DFT-r2SCAN run on MgSc2Hf3N6 (space group C2/m) finished: imaginary part of the interband dielectric function at 0.5 eV = 4.5, imaginary part of the interband dielectric function at 0.75 eV = 12, imaginary part of the interband dielectric function at 1 eV = 3.6, imaginary part of the interband dielectric function at 1.25 eV = 2.4, imaginary part of the interband dielectric function at 1.5 eV = 1.3, imaginary part of the interband dielectric function at 2 eV = 0.52
DFT-r2SCAN run on Pd15ZnBi4 (space group P4/mmm) finished: unscreened free-carrier plasma energy ħω_p = 2.81 eV, minimum unscreened ħω_p over polarizations = 2.16 eV, plasmonic figure of merit −ε′/ε″ at 633 nm = 0.16, percentage of solar radiation absorbed by an opaque slab = 37 %, T_vis of a 10 nm film = 14 %, hyperbolic bandwidth = 0.00 eV